At the PBEsol level, ScAlO3 [R-3c] shows a theoretical direct band gap of 3.999 eV.